| Compound | Symmetry | System | Method | Remark | Specific surface energy [J m⁻²] | measured |
|---|---|---|---|---|---|---|
| MgZn5O6 | P31m | (10-10) surface, 14.6 Å film | rigid-ion Morse (force field) | - | 1.3 | - |
| B19 PtTi | - | (001) surface plane, 4.8 Å film | GGA-PBE | doubtful: it includes the strain energy of another functional's geometry | 1.9 | - |
| SnMoSi | P3₂12, no. 153 | (0001) surface plane, 7.0 Å film | MACE-MPA-0 (machine-learned potential) | - | 0.9 | - |
| vacancy-ordered double perovskite SnRb₂Br₆ | - | (111) surface plane, 12.7 Å film | GGA-PBEsol | doubtful: it includes the strain energy of another functional's geometry | 0.1 | - |
| rock-salt BaSe | Fm-3m | (110) surface, 9.3 Å film | r²SCAN | - | 0.7 | - |
| TiZrN₂ | P4/mmm, no. 123 | (110) surface plane, 8.9 Å film | PET-OMat-S (machine-learned potential) | - | 1.0 | - |
| Al₂Cu | Cmmm, no. 65 | (010) surface plane, 17.4 Å film | DFT-LDA | doubtful: it includes the strain energy of another functional's geometry | 1.3 | - |
| WNiO₄ | P2/c, no. 13 | (001) surface plane, 9.9 Å film | SevenNet-0 (machine-learned potential) | - | 1.0 | - |
| fcc Ir | Fm-3m, no. 225 | (110) surface plane, 4.1 Å film | revPBE | doubtful: it includes the strain energy of another functional's geometry | 2.6 | - |
| NaNO₂ | Imm2, no. 44 | (010) surface plane, 10.8 Å film | r²SCAN | - | 0.4 | - |
| NbW2Mo2 | Cm | (010) surface, 4.5 Å film | GGA-PBE | - | 2.8 | - |
| WC | P6₃/mmc, no. 194 | (10-10) surface plane, 5.1 Å film | MACE-MPA-0 (machine-learned potential) | - | 2.9 | WC (P-6m2): mean surface energy = 2.8 J/m² |
| Ru₂WZr₃Si₃ | Amm2, no. 38 | (010) surface plane, 17.8 Å film | GGA-PBE | - | 2.5 | - |
| rutile TiO₂ | - | (110) surface plane, 6.4 Å film | MACE-MPA-0+D3(BJ) (machine-learned potential) | - | 0.6 | TiO2 (rutile, P42/mnm): mean surface energy = 2.2 J/m² (surface enthalpy) |
| Sc2In | P63/mmc | (10-10) surface, 4.3 Å film | DFT-LDA | doubtful: it includes the strain energy of another functional's geometry | 1.6 | - |
| Ag₄GeCS₆ | Cm, no. 8 | (010) surface plane, 17.7 Å film | GGA-PBE | - | 0.1 | - |